{"formula": "trigonal Ru₁₅CuB₂₄", "sg": "#156", "xc": "DFT-r2SCAN", "net magnetization [Bohr magnetons per atom]": 0.00}